Compound, Case, Method, Remark, Result
bare Ir(111), "surface Ir atom (bonded to 9 Ir, and to Cl and Ti of the adsorbate; 0.1 Å above the adsorbate-free surface's top heavy atom) beside the adsorbed product of the step TiCl3* → TiCl2* + Cl* (earlier: TiCl4 dissociates at its bond to Cl), coverage 0.98 per nm²", PBEsol ΔSCF on r2SCAN+rVV10 geometries, "its lab check passed, but had no case like this; the product may have lower forms", binding energy Eb of the iridium 4f7/2 level with respect to the Fermi energy after calibration to one experimental line 60.50 eV; Ir 4f7/2 core-level shift with respect to the substrate line -0.31 eV
"model SiOCH: methylated a-SiO2, 2.8 Si-CH3 nm⁻², 1.4 OH nm⁻²", "reaction C-H* + RuO4 → C-(RuO4·H)* at a full inhibitor layer of butyltrihydroxysilane (bound by Si(nBu)(OH)3 → SiC4H11O3* + H*; 2.8 per nm²), less one molecule per cell,, surface cell area 1.45 nm²", r2SCAN+rVV10, not checked against measurements; one patch of a glass that a learned potential made; the slab may have a lower form, "transition-state energy relative to the separated reactants 0.46 eV; activation energy from the adsorbed state 1.29 eV; ΔETS, inhibited minus uninhibited surface, each at its best site -0.32 eV; reaction energy before product desorption, relative to the separated reactants -1.22 eV"
gas-phase dissociative ionization e⁻ + iPrNH2 → CH3CHNH2 + CH3⁺ + 2 e⁻, parent molecule: isopropylamine, ωB97M-V//ωB97X-D3(BJ), -, minimum energy thermochemically required for the reaction at 0 K 13.21 eV
"Co native oxide surface model: wurtzite CoO(0001), 5.7 OH/nm², all bridging", "reaction O-H* + Mo(NMe2)4 → O-Mo(NMe2)3* + HNMe2 (Mo(NMe2)4 = tetrakis(dimethylamido)molybdenum), at a gas pressure of 10 Pa, in a 1.40 nm² simulation cell", transition-state theory on HSE06-D3(BJ)//r2SCAN+rVV10, r2SCAN+rVV10 missed its lab check on sticking probabilities; a spin crossing wasn't calculated; an electron probably moves on adsorption; includes a rearrangement of the surface, "log10 of the net turnover frequency in s⁻¹ at 150 °C, neglecting competing reactions 4.2; log10 of the net turnover frequency in s⁻¹ at 250 °C, neglecting competing reactions 4.1; log10 of the net turnover frequency in s⁻¹ at 350 °C, neglecting competing reactions 4.1; log10 of the net turnover frequency in s⁻¹ at 450 °C, neglecting competing reactions 4.0"
amorphous HfO2 film surface with an areal OH density of 6.7/nm², "reaction O-H* + MoCl5 → O-MoCl4* + HCl at a full inhibitor layer of 3-hexyne (bound by hexyne + H* → C6H11*; 2.5 per nm²), at a gas pressure of 10 Pa, in a 1.19 nm² simulation cell", transition-state theory on rev-vdW-DF2//r2SCAN+rVV10, "not checked against measurements; an unconfirmed saddle; one patch of a glass that a learned potential made; the adsorbed precursor is ionized, so this holds only at about one per cell; with estimated vibrations", Arrhenius activation energy of the reaction from the adsorbed state at 400 °C 0.90 eV; decadic logarithm of the rate coefficient in s⁻¹ for reaction out of the adsorbed state at 400 °C 5.1
IrOF⁻(g) → IrO⁻(g) + F(g), -, ωB97M-V//ωB97X-D3(BJ), not checked against measurements, dissociation energy D_0 5.73 eV
the reaction SiH2CH3* → CH3* + SiH2* on Si-terminated NbSi2(10-12), -, harmonic transition-state theory on rev-vdW-DF2, this method missed its lab check on barriers, "log10 of the rate constant of the forward reaction in s⁻¹ at 200 °C 0.8; log10 of the rate constant of the forward reaction in s⁻¹ at 300 °C 2.9; log10 of the rate constant of the forward reaction in s⁻¹ at 400 °C 4.4; common logarithm of the rate constant of the back reaction in s⁻¹ per site, at 300 °C and unit coverages 2.2"
gas-phase ligand exchange Si(CH3)3(N(CH3)2) + Zn(C2H5)2 → Si(CH2CH3)(CH3)3 + Zn(N(CH3)2)(C2H5), -, transition-state theory with Eckart tunneling on PW6B95-D3(BJ)//ωB97X-D3(BJ), not checked against measurements, common logarithm of the high-pressure limiting rate coefficient in cm³ molecule⁻¹ s⁻¹ at 100 °C -34.6; common logarithm of the high-pressure limiting rate coefficient in cm³ molecule⁻¹ s⁻¹ at 200 °C -31.0; common logarithm of the high-pressure limiting rate coefficient in cm³ molecule⁻¹ s⁻¹ at 300 °C -28.6; common logarithm of the high-pressure limiting rate coefficient in cm³ molecule⁻¹ s⁻¹ at 400 °C -26.9
"NH2/H-terminated AlN(10-10) (one NH2 on each surface Al, one H on each surface N)", "band of the antisymmetric Al-N stretch of NH bonded to three Al (mixed with the skeletal bend at NH bonded to three Al; one mode per cell) at the reacting site after the step N-H* + Hf(NEtMe)4 → N-Hf(NEtMe)3* + HNEtMe, 0.9 nm² surface cell", rev-vdW-DF2, the product may have lower forms, d_avg of the bonds involved in the stretching mode 1.891 Å
gas-phase reaction ZnH(NEtMe) → Zn + HNEtMe, -, PBE0-D3(BJ), not checked against measurements, one-step enthalpy of the transition state relative to the reactants at 298 K 235.7 kJ mol⁻¹; molar entropy of activation for one step at 298 K and 1 bar 4 J/(mol K)
bare amorphous Al2O3, "reaction Al(acnac)2* + Hacnac(g) → Al(acnac)3* + H* (on O) (acnac = 4-iminopent-2-en-2-olate) at a top Al atom (originally bonded to 3 O), 1.11 nm² cell", RPBE//r2SCAN+rVV10, not checked against measurements; a state may be metastable; crowded by its periodic images; one patch of a glass that a learned potential made, ΔE_uptake of the ligand 0.99 eV
O⁺ fragment ion production via e⁻ + SeOF4 → SeF4 + O⁺ + 2e⁻ in the gas phase, -, CCSD(T)//ωB97X-D3(BJ), not checked against measurements, minimum energy thermochemically required for the reaction at 0 K 15.50 eV
Ge(001)-2×1 with adsorbed H on all spectator sites, "band of the symmetric Si-H stretch of SiH3 bonded to Ge (2 modes per cell) at the reacting site after the step Si2H6(g) → SiH3* + SiH3* (at the two atoms of one dimer (bare Ge and bare Ge)), 2.6 nm² surface cell", PBEsol, "not checked against measurements; the product may have lower forms; rough, from few k-points", IR intensity per cell summed over both in-plane directions 73 km/mol
hydrogenated amorphous silicon carbonitride (SiCN:H) with 39% H (modelled as Si36N22C28H54), "reaction Si-H + CH3OH → Si-OCH3 + H2 of one molecule with one Si-H bond, at one 1.49 Å bond picked for a low product, with the attacked Si bonded to 1 H, 1 N and 2 C, and the leaving H to 1 Si, with the molecule beside it, before it reacts", r2SCAN+rVV10, the glass is a bond-switching model, Bader atomic charge Q of the attacked silicon centre 2.84 e; Bader charge on the leaving H atom -0.67 e; net atomic charge of the molecule's O from Bader analysis -1.16 e; Bader charge on the transferred H atom 0.60 e
hydrogen-terminated silicon (100)-(2×1) with one hydrogen atom at each end of every dimer, "band of the bend of SiH bonded to three Si (4 modes per cell) at the reacting site before the step Si-H* + HfI4 → Si-HfI3* + HI, 1.2 nm² surface cell", r2SCAN+rVV10, -, harmonic band position averaged over modes with intensities as weights 619 cm^-1; ν̃_harm with H replaced by ²H 458 cm^-1
gas-phase dissociative electron attachment e⁻ + Ga(CH2Ph)Cl2 → Ga(CH2Ph)Cl⁻ + Cl, -, r2SCAN-D4//ωB97X-D3(BJ), not checked against measurements, minimum energy thermochemically required for the reaction at 0 K 2.08 eV